1. Ba2MgO2Cl2 (I4/mmm): DFT-r2SCAN ΔEf -2.89 eV per atom
2. BaMn2TiSi2O10 (P21/m): r2SCAN+U ΔEf -2.82 eV per atom
3. Mg6In5Sb (magnesium indium antimonide) (P2/m): DFT-r2SCAN ΔEf -0.13 eV per atom
4. Ba-Sr-Ag compound BaSr3Ag4 (Pm): DFT-r2SCAN ΔEf -0.28 eV per atom
5. La-Pd-Al compound La3Pd4Al4 (Immm): DFT-r2SCAN ΔEf -0.88 eV per atom
6. NaMnSeS (Pmmn): DFT-r2SCAN ΔEf -1.08 eV per atom
7. Ba-Sr-Ag compound Ba2SrAg2 (P4/mbm): DFT-r2SCAN ΔEf -0.22 eV per atom
8. La2RhAl3 (R-3m): DFT-r2SCAN ΔEf -0.66 eV per atom
9. LaRuB4 (lanthanum ruthenium boride) (Pbam): DFT-r2SCAN ΔEf -0.52 eV per atom
10. Ag-Au-Al compound AgAu2Al2 (P4/mbm): DFT-r2SCAN ΔEf -0.22 eV per atom
11. C18H24N2O4 (P-1): r2SCAN+rVV10 ΔEf -0.27 eV per atom
12. BaPt(CN)4·4H2O (C2/c): r2SCAN+rVV10 ΔEf -0.72 eV per atom
13. Rb2ZnSnF6 (rubidium zinc tin fluoride) (Fm-3m): DFT-r2SCAN ΔEf -2.68 eV per atom
14. Sc-Ta-Rh-Bi compound ScTaRh2Bi2 (Pmn21): DFT-r2SCAN ΔEf -0.60 eV per atom
15. NpCl3 (neptunium chloride) (Cmcm): r2SCAN+rVV10 ΔEf -2.50 eV per atom [measured: NpCl3 (hexagonal, P63/m): formation enthalpy = -904 kJ/mol (298 K)]
16. Co-Ni-Pt compound Co2NiPt6 (Fmmm): DFT-r2SCAN ΔEf -0.14 eV per atom